At the r²SCAN+rVV10 level, polar orthorhombic (Pca21) Hf0.5Zr0.5O2 with Mg on 6.25% of the cation sites and compensating vacancies on 3.12% of the O sites ((001) film at -2% biaxial strain, one quasi-random Hf15Zr15Mg2O62 cell) shows an average Bader charge of Mg of 1.76 e, an average Bader charge of Hf of 2.72 e, an average Bader charge of Zr of 2.68 e and an average Bader charge of O of -1.36 e. According to r²SCAN+rVV10, polar orthorhombic (Pca21) HfO2 with Mg on 3.12% of the cation sites and compensating vacancies on 1.56% of the O sites ((001) film at -1% biaxial strain, one quasi-random Hf31MgO63 cell) has an average Bader charge of Mg of 1.77 e, an average Bader charge of Hf of 2.73 e and an average Bader charge of O of -1.37 e. According to r²SCAN+rVV10, t-phase ZrO2 (space group P42/nmc) with 3.12 cation% Mg and 3.12 cation% Mo (unstressed, disorder represented by a single Zr30MgMoO64 quasirandom cell) has an average Bader charge of Mg of 1.78 e, an average Bader charge of Zr of 2.70 e, an average Bader charge of Mo of 2.81 e and an average Bader charge of O of -1.34 e. According to r²SCAN+rVV10, Mg-doped wurtzite ZnO with Mg on 66.7% of cation sites ((0001) film, -2% biaxial strain, one Mg32Zn16O48 SQS) has an average Bader charge of Mg of 1.73 e, an average Bader charge of Zn of 1.26 e and an average Bader charge of O of -1.57 e. According to r²SCAN+rVV10, polar orthorhombic ZrO2 (space group 29) with cation-site Mg at 3.12% and compensating O vacancies on 1.56% of the O sublattice (epitaxial constraint: polar phase (001), biaxial strain +2%, orientation of lowest energy for this phase, 1 SQS, Zr31MgO63) has an average Bader charge of Mg of 1.77 e, an average Bader charge of Zr of 2.69 e and an average Bader charge of O of -1.35 e. According to r²SCAN+rVV10, polar orthorhombic (Pca21) Hf0.5Zr0.5O2 with Mg on 3.12% of the cation sites and compensating vacancies on 1.56% of the O sites (clamped to the polar phase's (111) plane at 0% biaxial strain, in its own lowest orientation, one quasi-random Zr16Hf15MgO63 cell) has an average Bader charge of Mg of 1.77 e, an average Bader charge of Hf of 2.73 e, an average Bader charge of Zr of 2.69 e and an average Bader charge of O of -1.36 e. At the r²SCAN+rVV10 level, the P21/c monoclinic phase of ZrO2 with Mg dopants at 9.38% of cation sites and charge-neutralizing O vacancies at 4.69% of sites (unstressed, disorder represented by a single Zr29Mg3O61 quasirandom cell) shows an average Bader charge of Mg of 1.77 e, an average Bader charge of Zr of 2.67 e and an average Bader charge of O of -1.36 e. At the r²SCAN+rVV10 level, the tetragonal (P42/nmc) phase of Hf0.5Zr0.5O2 doped with Mg on 6.25% of cation sites, with 3.12% of the O sites vacant for charge compensation (unstressed, disorder represented by a single Hf15Zr15Mg2O62 quasirandom cell) shows an average Bader charge of Mg of 1.77 e, an average Bader charge of Hf of 2.73 e, an average Bader charge of Zr of 2.69 e and an average Bader charge of O of -1.37 e.